First-principles data

We ran r2SCAN on NaRhTe2 (space group P-3m1) and found that its mean electron effective mass is 0.23 m_e.

When Cu2MgSnSSe3 (space group Cm) is calculated with r2SCAN+rVV10, the mean electron effective mass is 0.08 m_e.

We ran MS0 on Al1 F5 Li2 (space group P4/mmm) and found that its mean electron effective mass is 0.71 m_e.

We ran LDA on K1 Sb1 Sr1 (space group P63/mmc) (remark: doubtful) and found that its mean electron effective mass is 0.26 m_e.

When Al4 N1 P3 (space group P-43m) is calculated with AK13, the mean electron effective mass is 0.35 m_e.

We ran r2SCAN+rVV10 on Hg1 Mg5 Se4 Te2 (space group P3m1) and found that its mean electron effective mass is 0.17 m_e.

We ran PBEsol on K2GeMoN4 (space group I-4) and found that its mean electron effective mass is 1.06 m_e.

When ordered Na0.5Li1.5ZnGeSe4 (space group P1) is calculated with r2SCAN (remark: doubtful), the mean electron effective mass is 1.12 m_e.